Calculated properties

DFT-r2SCAN predicts that the strontium niobium oxide Sr₅Nb₄O₁₅ (space group P3̄c1) has a percent change of axes for 1 percent of volume (a) of 0.25 and a percent change of axes for 1 percent of volume (c) of 0.49.

DFT-r2SCAN gives Cu2GeSeS2 (space group Imm2) a percent change of axes for 1 percent of volume (a) of 0.33, a percent change of axes for 1 percent of volume (b) of 0.32 and a percent change of axes for 1 percent of volume (c) of 0.35.

r2SCAN+U+rVV10 predicts that MoO(PO₄) (space group P4/n) has a percent change of axes for 1 percent of volume (a) of 0.14 and a percent change of axes for 1 percent of volume (c) of 0.71.

DFT-r2SCAN gives Y₃Ni₄B₄C₃ (space group I4/mmm) a percent change of axes for 1 percent of volume (a) of 0.33 and a percent change of axes for 1 percent of volume (c) of 0.35.

DFT-r2SCAN predicts that the indium tantalum selenide InTaSe₂ (space group P6̄m2) has a percent change of axes for 1 percent of volume (a) of 0.28 and a percent change of axes for 1 percent of volume (c) of 0.44.

DFT-r2SCAN predicts that ZnGa₂GeN₄ (space group I4̄2m) has a percent change of axes for 1 percent of volume (a) of 0.34 and a percent change of axes for 1 percent of volume (c) of 0.32.

DFT-r2SCAN predicts that orthopyroxene ZnSiO₃ has a percent change of axes for 1 percent of volume (a) of 0.26, a percent change of axes for 1 percent of volume (b) of 0.25 and a percent change of axes for 1 percent of volume (c) of 0.49.

DFT-r2SCAN predicts that MgZn2O3 (space group Imm2) has a percent change of axes for 1 percent of volume (a) of 0.32, a percent change of axes for 1 percent of volume (b) of 0.33 and a percent change of axes for 1 percent of volume (c) of 0.36.

DFT-r2SCAN predicts that the manganese boride MnB₄ (space group Pnnm) has a percent change of axes for 1 percent of volume (a) of 0.38, a percent change of axes for 1 percent of volume (b) of 0.22 and a percent change of axes for 1 percent of volume (c) of 0.39.

DFT-r2SCAN predicts that La₂N₂S (space group C2/c) has a percent change of axes for 1 percent of volume (a) of 0.32, a percent change of axes for 1 percent of volume (b) of 0.36 and a percent change of axes for 1 percent of volume (c) of 0.36.

r2SCAN+U predicts that the barium nickel tin oxide BaNi₂Sn₂O₇ (space group I4/mmm) has a percent change of axes for 1 percent of volume (a) of 0.31 and a percent change of axes for 1 percent of volume (c) of 0.38.

DFT-r2SCAN predicts that the calcium titanium oxide CaTi₂O₅ (space group Pbam) has a percent change of axes for 1 percent of volume (a) of 0.58, a percent change of axes for 1 percent of volume (b) of 0.20 and a percent change of axes for 1 percent of volume (c) of 0.23.

DFT-r2SCAN predicts that T′-phase La₂CuO₄ has a percent change of axes for 1 percent of volume (a) of 0.28 and a percent change of axes for 1 percent of volume (c) of 0.44.

DFT-r2SCAN predicts that trirutile LiNbWO₆ has a percent change of axes for 1 percent of volume (a) of 0.22 and a percent change of axes for 1 percent of volume (c) of 0.56.

r2SCAN+U gives beta-NiC₂O₄ a percent change of axes for 1 percent of volume (a) of 0.06, a percent change of axes for 1 percent of volume (b) of 0.62 and a percent change of axes for 1 percent of volume (c) of 0.30.

r2SCAN+rVV10 predicts that CdIn4I6 (space group P4/mnc) has a percent change of axes for 1 percent of volume (a) of 0.38 and a percent change of axes for 1 percent of volume (c) of 0.24.

DFT-r2SCAN gives YF3 (space group P-3c1) a percent change of axes for 1 percent of volume (a) of 0.35 and a percent change of axes for 1 percent of volume (c) of 0.30.

DFT-r2SCAN gives C16 Zr₂Fe a percent change of axes for 1 percent of volume (a) of 0.32 and a percent change of axes for 1 percent of volume (c) of 0.35.

r2SCAN+rVV10 predicts that 1T-SnSe₂ (space group P3̄m1) has a percent change of axes for 1 percent of volume (a) of 0.10 and a percent change of axes for 1 percent of volume (c) of 0.80.

r2SCAN+U gives BaCaCrF7 (space group P2/c) a percent change of axes for 1 percent of volume (a) of 0.34, a percent change of axes for 1 percent of volume (b) of 0.40 and a percent change of axes for 1 percent of volume (c) of 0.26.

r2SCAN+U predicts that orthorhombic ErMnO₃ has a percent change of axes for 1 percent of volume (a) of 0.39, a percent change of axes for 1 percent of volume (b) of 0.24 and a percent change of axes for 1 percent of volume (c) of 0.36.

DFT-r2SCAN gives the rubidium calcium hydride Rb₂CaH₄ (space group I4/mmm) a percent change of axes for 1 percent of volume (a) of 0.32 and a percent change of axes for 1 percent of volume (c) of 0.36.

DFT-r2SCAN predicts that Tb5Ge3C (space group P63/mcm) has a percent change of axes for 1 percent of volume (a) of 0.28 and a percent change of axes for 1 percent of volume (c) of 0.44.

DFT-r2SCAN predicts that EuDy2S4 (space group Pnma) has a percent change of axes for 1 percent of volume (a) of 0.54, a percent change of axes for 1 percent of volume (b) of 0.21 and a percent change of axes for 1 percent of volume (c) of 0.24.